Hf2In5 [P4/mbm] | r²SCAN | λ 0.28 | relative contribution of the three lowest phonon branches to λ 9 % | superconducting transition temperature 0.00 K | superconducting critical temperature T_c (anisotropic calculation) 0.00 K | γ (with electron-phonon mass enhancement) 9.2 mJ/(K² mol of formula units) | total DOS at the Fermi level (both spins) 0.44 per eV per atom
SnPd5P [#123] | PBEsol + spin-orbit coupling | λ 0.32 | relative contribution of the three lowest phonon branches to λ 37 % | superconducting transition temperature 0.00 K | superconducting critical temperature T_c (anisotropic calculation) 0.00 K | γ (with electron-phonon mass enhancement) 9.0 mJ/(K² mol of formula units) | total DOS at the Fermi level (both spins) 0.41 per eV per atom
Sc3P2Te [P63/mmc] | PBEsol + spin-orbit coupling | λ 0.13 | relative contribution of the three lowest phonon branches to λ 5 % | superconducting transition temperature 0.00 K | superconducting critical temperature T_c (anisotropic calculation) 0.00 K | γ (with electron-phonon mass enhancement) 4.3 mJ/(K² mol of formula units) | total DOS at the Fermi level (both spins) 0.27 per eV per atom
V3B2 [P4/mbm] | r²SCAN | λ 0.18 | relative contribution of the three lowest phonon branches to λ 9 % | superconducting transition temperature 0.00 K | superconducting critical temperature T_c (anisotropic calculation) 0.00 K | γ (with electron-phonon mass enhancement) 4.3 mJ/(K² mol of formula units) | total DOS at the Fermi level (both spins) 0.31 per eV per atom
Ru6Nb7B8 [#175] | r²SCAN | λ 0.51 | relative contribution of the three lowest phonon branches to λ 10 % | superconducting transition temperature 2.5 K | superconducting critical temperature T_c (anisotropic calculation) 2.9 K | McMillan superconducting critical temperature 2.9 K | Allen–Dynes T_c 2.9 K
Sn3CoMn2 [#65] | PBEsol | electron-phonon mass enhancement parameter λ of minority-spin carriers 0.48 | transport EPC parameter in the minority spin channel 0.50
Y3PdPt2In3 [P-62m] | PBEsol + spin-orbit coupling | λ 0.42 | relative contribution of the three lowest phonon branches to λ 22 % | superconducting transition temperature 0.33 K | superconducting critical temperature T_c (anisotropic calculation) 0.37 K | McMillan superconducting critical temperature 0.38 K | Allen–Dynes T_c 0.39 K
RhLaSi [#198] | r²SCAN | λ 0.32 | relative contribution of the three lowest phonon branches to λ 21 % | superconducting transition temperature 0.00 K | superconducting critical temperature T_c (anisotropic calculation) 0.00 K | γ (with electron-phonon mass enhancement) 2.7 mJ/(K² mol of formula units) | total DOS at the Fermi level (both spins) 0.29 per eV per atom; vs measured: superconducting temperature = 4.35 K (cubic)
TbNi2Si2 [I4/mmm] | r²SCAN | λ 0.41 | relative contribution of the three lowest phonon branches to λ 26 % | superconducting T_c without 4f moments 0.44 K | anisotropic superconducting T_c neglecting 4f magnetic moments 0.60 K | T_c (McMillan, no 4f moments) 0.51 K | Allen–Dynes T_c neglecting 4f magnetic moments 0.52 K
Sr3Ca2Al9 [R-3m] | r²SCAN | λ 0.31 | relative contribution of the three lowest phonon branches to λ 6 % | superconducting transition temperature 0.00 K | superconducting critical temperature T_c (anisotropic calculation) 0.00 K | γ (with electron-phonon mass enhancement) 16 mJ/(K² mol of formula units) | total DOS at the Fermi level (both spins) 0.36 per eV per atom
Ga2Hf [#141] | r²SCAN | λ 0.35 | relative contribution of the three lowest phonon branches to λ 16 % | superconducting transition temperature 0.00 K | superconducting critical temperature T_c (anisotropic calculation) 0.00 K | γ (with electron-phonon mass enhancement) 2.8 mJ/(K² mol of formula units) | total DOS at the Fermi level (both spins) 0.30 per eV per atom
Zn2Zr4O [#12] | r²SCAN | λ 0.81 | relative contribution of the three lowest phonon branches to λ 37 % | superconducting transition temperature 6.3 K | superconducting critical temperature T_c (anisotropic calculation) 6.8 K | McMillan superconducting critical temperature 6.6 K | Allen–Dynes T_c 6.9 K